First-principles data

[hybrid DFT (HSE06)] wurtzite GaN in P63mc, Cu on Ga's site, charge +1, spin 3/2, about C3v symmetry, nucleus: Ga with 4 N at 1.94 to 1.96 Å, 6.37 Å from the atom with the most spin, mean of 6 alike (remark: the sign means little, as η is near 1): quadrupole coupling eQVzz/h of ⁶⁹Ga = 2.47 MHz, field-gradient asymmetry η = 0.95